Simulation summary

## surface-bound Si(CH3)3(OC(CH3)(CHC(CH3)(O))) on Mo(110)
detailed balance with unit sticking on rev-vdW-DF2 results
remark: this method missed its lab check on binding energies
log10 of the rate constant for desorption in s⁻¹ at 200 °C: -14.9
log10 of the rate constant for desorption in s⁻¹ at 300 °C: -8.6
log10 of the rate constant for desorption in s⁻¹ at 400 °C: -4.2